First-principles data

Calculations on the (100) Nb<sub>3</sub>C surface (space group Pmmn, orthorhombic) with r2SCAN meta-GGA (remark: on (100), with the saddle 0.80 eV below the gas) yield a barrier to splitting gaseous H2O in r2SCAN of 0.00 eV.
With r2SCAN meta-GGA, we obtain for the (210) NbVP surface (space group Pnma, orthorhombic) (remark: on (210), with the saddle 0.15 eV below the gas) a barrier to splitting gaseous H2O in r2SCAN of 0.00 eV.
Calculations on the (130) V<sub>4</sub>GaC<sub>2</sub> surface (space group Cmcm, orthorhombic) with r2SCAN meta-GGA (remark: on (130), with the saddle 0.42 eV below the gas) yield a barrier to splitting gaseous H2O in r2SCAN of 0.00 eV.
With r2SCAN meta-GGA, we obtain for the (112) NdNiIn<sub>4</sub> surface (space group Cmcm, orthorhombic) (remark: on (112), with the saddle 0.27 eV below the gas) a barrier to splitting gaseous H2O in r2SCAN of 0.00 eV.
Calculations on the (001) HfZrIr surface (space group Pnma, orthorhombic) with r2SCAN meta-GGA (remark: on (001), with the saddle 0.88 eV below the gas) yield a barrier to splitting gaseous H2O in r2SCAN of 0.00 eV.
Calculations on the (001) Ta<sub>4</sub>Mo<sub>3</sub>Fe surface (space group Pmmm, orthorhombic) with r2SCAN meta-GGA (remark: on the TaFe side of (001), with the saddle 0.42 eV below the gas) yield a barrier to splitting gaseous H2O in r2SCAN of 0.00 eV.
Calculations on the (101) PtGaSn surface (space group P4/nmm, tetragonal) with r2SCAN meta-GGA (remark: on (101), O next to Ga, H to Pt) yield a barrier to splitting gaseous H2O in r2SCAN of 0.19 eV, a barrier to splitting adsorbed H2O in r2SCAN of 0.67 eV, a transition-state energy for splitting H2O in r2SCAN of 0.195 eV and an energy of H2O's fragments side by side in r2SCAN of -0.28 eV.
Calculations on the (31-1) surface of Nb2Cr2C3 (space group C2/m) with r2SCAN meta-GGA (remark: on (31−1), with the saddle 0.15 eV below the gas) yield a barrier to splitting gaseous H2O in r2SCAN of 0.00 eV.
Calculations on the (111) CeIn<sub>2</sub>Bi surface (space group P4/mmm, tetragonal) with r2SCAN meta-GGA (remark: on (111), with the saddle 0.06 eV below the gas) yield a barrier to splitting gaseous H2O in r2SCAN of 0.00 eV.
Calculations on the (001) surface of C54 TiGe2 (space group Fddd) with r2SCAN meta-GGA (remark: on (001), with the saddle 0.28 eV below the gas) yield a barrier to splitting gaseous H2O in r2SCAN of 0.00 eV.
Calculations on the (10-10) Ti<sub>3</sub>GeC<sub>2</sub> MAX phase surface with r2SCAN meta-GGA (remark: on (10−10), with the saddle 0.34 eV below the gas) yield a barrier to splitting gaseous H2O in r2SCAN of 0.00 eV.
Calculations on the (131) GdNiSi<sub>2</sub> surface (space group Cmcm, orthorhombic) with r2SCAN meta-GGA (remark: on (131), with the saddle 0.42 eV below the gas) yield a barrier to splitting gaseous H2O in r2SCAN of 0.00 eV.
With r2SCAN meta-GGA, we obtain for the (210) WNiB surface (space group Pnma, orthorhombic) (remark: on (210), with the saddle 0.26 eV below the gas) a barrier to splitting gaseous H2O in r2SCAN of 0.00 eV.
Calculations on the (101) surface of YRu2B2 (space group Fddd) with r2SCAN meta-GGA (remark: on (101), with the saddle 1.03 eV below the gas) yield a barrier to splitting gaseous H2O in r2SCAN of 0.00 eV.
With r2SCAN meta-GGA, we obtain for the (100) La<sub>5</sub>Sn<sub>2</sub>Te<sub>2</sub> surface (space group Cmce, orthorhombic) (remark: on (100), with the saddle 0.47 eV below the gas) a barrier to splitting gaseous H2O in r2SCAN of 0.00 eV.
With r2SCAN meta-GGA, we obtain for the (001) Zr<sub>4</sub>TaAl<sub>3</sub> surface (space group I4/mcm, tetragonal) (remark: on (001), with the saddle 0.92 eV below the gas) a barrier to splitting gaseous H2O in r2SCAN of 0.00 eV.
With r2SCAN meta-GGA, we obtain for the (31-1) Zr<sub>4</sub>BN<sub>2</sub> surface (space group C2/m, monoclinic) (remark: on (31−1), with the saddle 0.58 eV below the gas) a barrier to splitting gaseous H2O in r2SCAN of 0.00 eV.
Calculations on the (0001) Hf<sub>2</sub>CS MAX phase surface (space group P6<sub>3</sub>/mmc, hexagonal) with r2SCAN meta-GGA (remark: on (0001), with the saddle 0.94 eV below the gas) yield a barrier to splitting gaseous H2O in r2SCAN of 0.00 eV.
With r2SCAN meta-GGA, we obtain for the (210) ZrMnGe surface (space group Pnma, orthorhombic) (remark: on (210), with the saddle 0.23 eV below the gas) a barrier to splitting gaseous H2O in r2SCAN of 0.00 eV.
With r2SCAN meta-GGA, we obtain for the (151) FeNi<sub>4</sub> surface (space group Cmmm, orthorhombic) (remark: on (151), O next to Fe, H to Fe and Ni) a barrier to splitting gaseous H2O in r2SCAN of 0.32 eV, a barrier to splitting adsorbed H2O in r2SCAN of 0.85 eV and a transition-state energy for splitting H2O in r2SCAN of 0.319 eV.
Calculations on the (010) TiWB surface (space group Cmcm, orthorhombic) with r2SCAN meta-GGA (remark: on the Ti side of (010), with the saddle 0.70 eV below the gas) yield a barrier to splitting gaseous H2O in r2SCAN of 0.00 eV.
Calculations on the (001) orthorhombic Ti<sub>2</sub>NbAl surface with r2SCAN meta-GGA (remark: on (001), with the saddle 0.70 eV below the gas) yield a barrier to splitting gaseous H2O in r2SCAN of 0.00 eV.
Calculations on the (010) HfTi<sub>3</sub>N surface (space group Pmn2<sub>1</sub>, orthorhombic) with r2SCAN meta-GGA (remark: on (010), with the saddle 1.05 eV below the gas) yield a barrier to splitting gaseous H2O in r2SCAN of 0.00 eV.
With r2SCAN meta-GGA, we obtain for the (001) surface of TiGe (space group Pnma) (remark: on (001), with the saddle 0.29 eV below the gas) a barrier to splitting gaseous H2O in r2SCAN of 0.00 eV.
With r2SCAN meta-GGA, we obtain for the (100) Zr<sub>3</sub>SnN surface (space group Pm-3m, cubic) (remark: on the Zr2N side of (100), with the saddle 0.49 eV below the gas) a barrier to splitting gaseous H2O in r2SCAN of 0.00 eV.
With r2SCAN meta-GGA, we obtain for the (210) NbIrSi surface (space group Pnma, orthorhombic) (remark: on (210), with the saddle 0.56 eV below the gas) a barrier to splitting gaseous H2O in r2SCAN of 0.00 eV.
Calculations on the (101) surface of Mn3CoB4 (space group Pm) with r2SCAN meta-GGA (remark: on the MnB side of (101), O next to Mn, H to B and Mn) yield a barrier to splitting gaseous H2O in r2SCAN of 0.09 eV.
With r2SCAN meta-GGA, we obtain for the (211) Y<sub>4</sub>Ge<sub>3</sub> surface (space group I-43d, cubic) (remark: on the first side of (211), with the saddle 1.03 eV below the gas) a barrier to splitting gaseous H2O in r2SCAN of 0.00 eV.
With r2SCAN meta-GGA, we obtain for the (01-18) CaHf<sub>3</sub>N<sub>4</sub> surface (space group R-3m, rhombohedral) (remark: on (01−18), with the saddle 0.62 eV below the gas) a barrier to splitting gaseous H2O in r2SCAN of 0.00 eV.
Calculations on the (10-10) surface of PdTl (space group P63/mmc) with r2SCAN meta-GGA (remark: on (10−10), O next to Tl, H to Pd) yield a barrier to splitting gaseous H2O in r2SCAN of 0.97 eV, a barrier to splitting adsorbed H2O in r2SCAN of 1.27 eV and a transition-state energy for splitting H2O in r2SCAN of 0.969 eV.
Calculations on the (11-21) surface of HfZr3 (space group P63/mmc) with r2SCAN meta-GGA (remark: on (11−21), with the saddle 0.98 eV below the gas) yield a barrier to splitting gaseous H2O in r2SCAN of 0.00 eV.
With r2SCAN meta-GGA, we obtain for the (11-21) surface of ZrCoGa (space group P-62m) (remark: on the CoGa side of (11−21), with the saddle 0.55 eV below the gas) a barrier to splitting gaseous H2O in r2SCAN of 0.00 eV.